Computed values

Within r2SCAN, orthorhombic Pt₂YSr [Pmn2₁] is found to have a mean Bader charge (Sr) of 1.34 e, a mean Bader charge (Y) of 1.76 e and a mean Bader charge (Pt) of -1.55 e.